Simulation summary

We ran HSE12 on ZrNbGe2Sb2 [P4mm] and found that its density of states within about 0.2 eV of the Fermi energy is 0.216 states/eV per atom.
When LaRu2Si2N [I4/mmm] (+1.5% uniaxial strain along [110]) is calculated with hybrid DFT (HSE06), the density of states within about 0.2 eV of the Fermi energy is 0.122 states/eV per atom, the strain energy per atom is 2.326 meV atom⁻¹ and the axial stress under uniaxial loading (tensile positive) is 3.082 GPa.
When Mn2CoSi [F-43m] (on the lattice of Mn2RuSi) is calculated with OFR2 (remark: doubtful), the density of states within about 0.2 eV of the Fermi energy is 0.601 states/eV per atom, the average vF is 1.967 10⁵ m/s, the electron spin polarization in an energy window around EF is 99.77 % and the maximum atom-resolved spin moment is 2.938 Bohr magnetons.
We ran LAK on TaMo [Fd-3m] and found that its density of states within about 0.2 eV of the Fermi energy is 0.780 states/eV per atom and its average vF is 6.145 10⁵ m/s.